## amorphous InGaZnO_x (In/Ga/Zn molar ratio 1/1/2), metal with a share of the trapped electrons at interstitial H (charge -1; with two electrons trapped on metals)
HSE06 ΔSCF on r2SCAN geometries results
remark: not checked against measurements; a learned potential made the glass; some sites may ionize in a larger cell; some sites aren't minima in HSE06; most sites include a lasting rearrangement of the glass; most sites are probably less stable than at charge +1
1σ width of the Ga 2p core-level shift (CLS) distribution for the 8 sites where that species is Ga: 0.12 eV